The (001) surface of Sr2AgZn7 (P-4m2) (ending in Zn over AgZn) was studied in r2SCAN meta-GGA, where its workfunction equals 4.04 eV. Within r2SCAN meta-GGA, W$_{6}$Fe$_{6}$C (100) (Fd-3m, #227) (terminated by 2 Fe over 2 Fe and W) is found to have a workfunction of 4.25 eV. Sc$_{4}$Ir$_{7}$Ge$_{6}$ (100) (Im-3m, #229) (terminated by Sc$_{4}$Ir$_{2}$ over Ge) was studied in r2SCAN meta-GGA, where its workfunction equals 4.16 eV. Within r2SCAN meta-GGA, LaNb$_{2}$N$_{3}$ (010) (Immm, #71) (terminated by LaNb$_{2}$N$_{3}$ over LaNb$_{2}$N$_{3}$) is found to have a workfunction of 2.56 eV. Within r2SCAN meta-GGA, TiTa$_{3}$N$_{4}$ (221) (Pm-3m, #221) (terminated by Ta$_{2}$N$_{2}$ over TiTaN$_{2}$) is found to have a workfunction of 4.67 eV. Within r2SCAN meta-GGA, La$_{2}$Pt$_{4}$CuSi$_{3}$ (100) (P-4m2, #115) (terminated by LaPt$_{2}$Si$_{2}$ over LaPt$_{2}$CuSi) is found to have a workfunction of 4.08 eV. Hf$_{5}$S$_{8}$ (10-11) (R-3m, #166) (terminated by a half layer of S over 3 Hf) was studied in r2SCAN meta-GGA, where its workfunction equals 4.47 eV. Sc$_{3}$Se$_{4}$ (010) (Cmmm, #65) (terminated by Sc$_{2}$Se$_{2}$ over ScSe$_{2}$) was studied in r2SCAN meta-GGA, where its workfunction equals 3.21 eV. YbAuIn (11-21) (P-62m, #189) (terminated by AuIn over Yb) was studied in r2SCAN meta-GGA, where its workfunction equals 3.95 eV. HoRuSi (101) (Pnma, #62) (terminated by Ho over HoSi) was studied in r2SCAN meta-GGA, where its workfunction equals 3.03 eV. La$_{3}$PdAg$_{2}$In$_{3}$ (11-20) (P-62m, #189) (terminated by In over 2 La) was studied in r2SCAN meta-GGA, where its workfunction equals 2.79 eV. Within r2SCAN meta-GGA, Th$_{3}$Tl$_{5}$ (111) (Cmcm, #63) (terminated by Th over Th and 3 Tl) is found to have a workfunction of 3.39 eV. Within r2SCAN meta-GGA, Hf$_{3}$Al$_{3}$C$_{5}$ (0001) (P6$_{3}$/mmc, #194) (terminated by Al over C) is found to have a workfunction of 2.92 eV. Within r2SCAN meta-GGA, Ho$_{6}$Ni$_{2}$Sn (101) (Immm, #71) (terminated by a half layer of Sn over HoNi) is found to have a workfunction of 3.59 eV. Within r2SCAN meta-GGA, La$_{4}$Ge$_{3}$ (110) (I-43d, #220) (terminated by a half layer of Ge over LaGe) is found to have a workfunction of 3.19 eV. Within r2SCAN meta-GGA, CaVO$_{3}$ (11-1) (C2/m, #12) (terminated by O over V and O) is found to have a workfunction of 6.06 eV. Within r2SCAN meta-GGA, the (001) surface of Pt5P2 (C2/c) (ending in Pt over Pt and P) is found to have a workfunction of 4.84 eV. Within r2SCAN meta-GGA, VSn$_{2}$ (010) (Fddd, #70) (terminated by Sn over V$_{2}$Sn$_{2}$) is found to have a workfunction of 4.12 eV. Within r2SCAN meta-GGA, the (100) surface of Ca2Pt2Ga3Sn (Cm) (ending in Ca over Ga) is found to have a workfunction of 2.84 eV. The (10-10) surface of Bi2Nb3S6 (P63/mcm) (ending in half a plane of NbS2 over BiNbS2) was studied in r2SCAN meta-GGA, where its workfunction equals 4.39 eV. Within r2SCAN meta-GGA, Ti$_{4}$CrC$_{5}$ (0001) (R-3m, #166) (terminated by a half layer of Cr over C) is found to have a workfunction of 4.24 eV. SrCoRuO$_{6}$ (10-11) (P312, #149) (terminated by 2 O over Co) was studied in r2SCAN+U, where its workfunction equals 6.11 eV. Within r2SCAN+rVV10, Sr$_{2}$In$_{3}$Bi$_{3}$ (001) (Pmmm, #47) (terminated by a half layer of InBi over In) is found to have a workfunction of 4.48 eV. Within r2SCAN meta-GGA, Pt$_{3}$Ge (110) (I4/mcm, #140) (terminated by a half layer of Pt over Pt) is found to have a workfunction of 5.43 eV.